HSE06 gives BaNa2GeSSe3 (Cm, No. 8) (-1% biaxial strain in the (001) plane) a computed bandgap energy of 2.82 eV. PBEsol gives Pt9AuSn2 (P4/mmm, No. 123) a computed bandgap energy of 0.00 eV. PBEsol predicts that Zr3Ir4Ge4 (Immm) has a computed bandgap energy of 0.00 eV. HSE06 gives Nb7Mn (I4/mmm, No. 139) a computed bandgap energy of 0.00 eV. rMS-RPBEl gives C20H8S2 (P21/c, No. 14) (at 2 GPa) a computed bandgap energy of 2.00 eV. MS-PBEl gives C2N2Se3 (Pnma, No. 62) a computed bandgap energy of 2.22 eV. HSE06 predicts that NbSTe (F-43m, No. 216) has a computed bandgap energy of 0.00 eV. PBEsol gives AgVO3 (R-3, No. 148) a computed bandgap energy of 1.30 eV. mBEEF gives MgPb2Sn2S5 (R3m, No. 160) a computed bandgap energy of 0.30 eV. r²SCAN predicts that Fe2WCSn (P4/mmm, No. 123) has a computed bandgap energy of 0.00 eV. r²SCAN+SOC predicts that ScI3 (P63/m, No. 176) has a computed bandgap energy of 1.73 eV. HSE06 predicts that Ga3N2P (R32) (on the lattice of Ga3N2As) has a computed bandgap energy of 2.87 eV. HSE06 gives Cs2CrClBr5 (I4mm, No. 107) a computed bandgap energy of 0.00 eV. HSE12s gives KNa2Bi (Pmmn, No. 59) a computed bandgap energy of 0.32 eV. HSE12s predicts that Lu4AsP3 (Pm-3m) has a computed bandgap energy of 0.00 eV. PBEsol gives BaLaFeSnO6 (Pc, No. 7) (no spin) a computed bandgap energy of 0.00 eV. DD-r²SCANH gives C4H10Se (P21, No. 4) (at 2 GPa) a computed bandgap energy of 5.96 eV. HSE06 predicts that InB4P2As3 (Imm2) has a computed bandgap energy of 0.00 eV. HSE06 gives LaAlP2O6 (R-3m, No. 166) (at 15 GPa) a computed bandgap energy of 4.35 eV. HSE06 predicts that ReW3O12 (Im-3m) (on the lattice of U3ReO12) has a computed bandgap energy of 0.00 eV. HSE06 gives VPtGa (Cmcm) (-4.5% uniaxial strain along [010]) a computed bandgap energy of 0.00 eV. rev-vdW-DF2 predicts that ScSiSe3 (R-3, No. 148) (+1.5% biaxial strain in the (0001) plane) has a computed bandgap energy of 1.15 eV. PBEsol gives HfAuZn4 (F-43m, No. 216) a computed bandgap energy of 0.00 eV. r²SCAN0 gives CdGeP2 (P-4m2, No. 115) (remark: doubtful) a computed bandgap energy of 1.26 eV. Experiment gives CdGeP2 (chalcopyrite, I-42d) a band gap of 1.72 eV (298 K, direct). HSE06 gives CoCu6Al7 (P2/m) (-0.75% biaxial strain in the (001) plane) a computed bandgap energy of 0.00 eV. LDA gives orthorhombic CsPbBr3 (+2% uniaxial strain along [001]) a computed bandgap energy of 2.69 eV. HSE06 gives SrZrO3 (R-3, No. 148) a computed bandgap energy of 6.39 eV. HSE06+D3 gives C4H5N3O5 (P-1, No. 2) (+1.5% biaxial strain in the (001) plane) a computed bandgap energy of 3.77 eV. r²SCAN predicts that IrRu5 (Cmmm, No. 65) (at 3 GPa) has a computed bandgap energy of 0.00 eV. LDA gives CsCdCoH6 (P312, No. 149) (at 12 GPa) a computed bandgap energy of 1.64 eV. HSE06 predicts that Ba2Hf13O22 (Cmce, No. 64) has a computed bandgap energy of 0.00 eV. HSE06 gives MgAg2GeSe4 (Fmm2, No. 42) a computed bandgap energy of 1.23 eV.